Simulation summary

- Pd₂PtZn (space group P4/mmm, no. 123): r²SCAN real dielectric function ε1(633 nm) -9.2, optical dielectric constant (imaginary part, 633 nm) 17